{"compound": "CN4VW4", "space_group": "P3m1", "system": "F(N) center (site 4 of 4), 1 of 16 replaced", "method": "PBEsol", "substitution energy [eV]": 1.77}
{"compound": "GaMg2Ti", "space_group": "P4/mmm", "system": "Ta(Ti) center, 1 of 8 replaced", "method": "HSE06", "substitution energy [eV]": 0.65}
{"compound": "monoclinic As2Zn", "system": "Cd(Zn) center (site 1 of 2), 1 of 16 replaced", "method": "PBEsol", "substitution energy [eV]": 0.49}
{"compound": "ordered In0.75Al0.25As0.5Sb0.5", "space_group": "Pmm2", "system": "Si(As) center (next to 4 In), 1 of 8 replaced", "method": "r2SCAN", "substitution energy [eV]": 1.57}
{"compound": "Y5Ge6", "space_group": "Cmmm", "system": "Sb substituting for Ge (9-fold site), 1 in 18", "method": "MACE-MPA-0 (machine-learned potential)", "substitution energy [eV]": 0.21}
{"compound": "Ga5AlPSb5", "space_group": "P1", "system": "Sn substituting for Sb (site 5 of 5), 1 in 10", "method": "PBEsol", "substitution energy [eV]": 0.78}
{"compound": "Ca2In9La", "space_group": "P4/mmm", "system": "Cd(In) center (site 4 of 4), 1 of 18 replaced", "method": "r²SCAN+SOC", "remark": "doubtful: it includes the strain energy of another functional's geometry", "substitution energy [eV]": 0.23}
{"compound": "SnGe2Si3N8", "space_group": "Imm2", "system": "O substituting for N (next to 2 Ge and 2 Si), 1 in 16", "method": "LDA", "remark": "doubtful: it includes the strain energy of another functional's geometry", "substitution energy [eV]": -0.83}
{"compound": "Au3CuLa2", "space_group": "Pmm2", "system": "Ni(Au) center (next to 3 Au), 1 of 12 replaced", "method": "PBEsol", "substitution energy [eV]": 0.92}
{"compound": "cubic InN", "system": "Br(N) center, 1 of 16 replaced", "method": "r²SCAN+D3(BJ)-ATM", "remark": "doubtful", "substitution energy [eV]": 1.29}
{"compound": "SrRu2GeAs", "space_group": "I4mm", "system": "Fe substituting for Ru, 1 in 10", "method": "r2SCAN", "substitution energy [eV]": 1.23}
{"compound": "CrF5", "space_group": "Pbcm", "system": "Mn(Cr) center, 1 of 4 replaced", "method": "rVV10", "substitution energy [eV]": 1.43}
{"compound": "O4Pb3", "space_group": "Pbam", "system": "Se(Pb) center (site 1 of 2), 1 of 12 replaced", "method": "r²SCAN+rVV10", "substitution energy [eV]": 1.56}
{"compound": "Ag2AuSn", "space_group": "I-4m2", "system": "In(Ag) center (site 1 of 2), 1 of 16 replaced", "method": "PBEsol", "remark": "doubtful", "substitution energy [eV]": 0.54}
{"compound": "Ag5Au5Sn2", "space_group": "C2/m", "system": "In(Sn) center, 1 of 6 replaced", "method": "SOGGA11", "remark": "doubtful: it includes the strain energy of another functional's geometry", "substitution energy [eV]": -0.05}
{"compound": "Nb3Ni", "space_group": "Pm-3n", "system": "Pt(Ni) center, 1 of 8 replaced", "method": "PBEsol", "substitution energy [eV]": -1.37}
{"compound": "LiNbO3-type MgTiO3", "space_group": "R3c", "system": "Ge substituting for Mg, 1 in 8", "method": "HSE06", "substitution energy [eV]": 5.19}
{"compound": "Fe3Te4", "space_group": "R-3", "system": "S(Te) center (3-fold site), 1 of 16 replaced", "method": "PBEsol", "substitution energy [eV]": -0.58}
{"compound": "AgAl3Y2Zn4", "space_group": "C222", "system": "Mg(Zn) center (site 2 of 3), 1 of 12 replaced", "method": "PET-OMat-S (machine-learned potential)", "substitution energy [eV]": 0.60}
{"compound": "S8Ta2VW", "space_group": "P3m1", "system": "As(S) center (site 6 of 8), 1 of 24 replaced", "method": "r2SCAN", "remark": "doubtful: it includes the strain energy of another functional's geometry", "substitution energy [eV]": 2.04}
{"compound": "Nb5Te4", "space_group": "I4/m", "system": "I substituting for Te, 1 in 12", "method": "PBEsol", "remark": "doubtful: it relaxed to a cell whose proportions differ from the given one's by over 8%", "substitution energy [eV]": 1.04}
{"compound": "6R-S2Ta", "system": "Cu(Ta) center (site 1 of 2), 1 of 8 replaced", "method": "HSE06", "remark": "doubtful: it includes the strain energy of another functional's geometry", "substitution energy [eV]": 3.70}
{"compound": "BaCaRh2Ge2", "space_group": "P4mm", "system": "As substituting for Ge (site 2 of 2), 1 in 8", "method": "PBEsol", "substitution energy [eV]": -0.37}
{"compound": "Al2CrCu", "space_group": "P4/mmm", "system": "Mn(Cr) center, 1 of 8 replaced", "method": "PBEsol", "substitution energy [eV]": -0.36}
{"compound": "ordered Ga0.8Al0.2N", "space_group": "Imm2", "system": "O(N) center (next to 4 Ga), 1 of 25 replaced", "method": "r²SCAN+D3(BJ)-ATM", "remark": "doubtful: it includes the strain energy of another functional's geometry", "substitution energy [eV]": -0.50}
{"compound": "Al3V2", "space_group": "P4/m", "system": "Cd(Al) center (next to 6 Al and 6 V), 1 of 18 replaced", "method": "LDA", "remark": "doubtful: it includes the strain energy of another functional's geometry", "substitution energy [eV]": 0.88}
{"compound": "Pb3S4SeSn2", "space_group": "C2", "system": "Ge(Pb) center (site 3 of 3), 1 of 15 replaced", "method": "N12", "remark": "doubtful: it includes the strain energy of another functional's geometry", "substitution energy [eV]": 0.49}
{"compound": "SnSi5", "space_group": "Cmc21", "system": "In substituting for Si (site 2 of 5), 1 in 30", "method": "PBEsol", "substitution energy [eV]": 0.76}
{"compound": "Cd2HgSe2Te", "space_group": "Cm", "system": "Sb(Se) center (next to 2 Cd and 2 Hg), 1 of 12 replaced", "method": "LDA", "remark": "doubtful: it includes the strain energy of another functional's geometry", "substitution energy [eV]": 1.52}
{"compound": "Al2CuPd", "space_group": "Fm-3m", "system": "Ni(Pd) center, 1 of 8 replaced", "method": "r²SCAN+rVV10", "substitution energy [eV]": 0.46}
{"compound": "InGaN2", "space_group": "Cm", "system": "Ge substituting for In (site 2 of 4), 1 in 8", "method": "HSE06", "remark": "doubtful: it includes the strain energy of another functional's geometry", "substitution energy [eV]": 0.66}
{"compound": "2H-Se2Ta", "space_group": "P63/mmc", "system": "Mg(Ta) center, 1 of 8 replaced", "method": "r²SCAN+D3(BJ)", "remark": "doubtful: the cells may differ in a second way, such as a distortion that only some of them made, so their differences needn't come from the stated change", "substitution energy [eV]": 1.39}